bare Cu(111) versus methylated amorphous SiO2 (a model of SiOCH), with 2.8 Si-CH3 and 1.4 OH per nm², initial uptake of HfCl4 with no inhibitor, precursor at 10 Pa by transition-state theory on rev-vdW-DF2//r²SCAN+rVV10 (no better than guessing on published processes) (remark: this method missed its lab check on sticking probabilities; first steps on ideal surfaces, not a film's selectivity; one patch of a glass that a learned potential made; the limits are for a further step that takes 1 s or no time; the slab may have a lower form; this approach missed its lab check on selectivity) → lower bound on the uptake rate on Cu(111) relative to that on SiOCH at 150 °C, as log10 -7.3, lower bound on the uptake rate on Cu(111) relative to that on SiOCH at 250 °C, as log10 -8.1, lower bound on the uptake rate on Cu(111) relative to that on SiOCH at 350 °C, as log10 -8.7, upper limit of log10 of the uptake rate on Cu(111) over that on SiOCH at 150 °C 1.5, upper limit of log10 of the uptake rate on Cu(111) over that on SiOCH at 250 °C 2.0, upper limit of log10 of the uptake rate on Cu(111) over that on SiOCH at 350 °C 2.3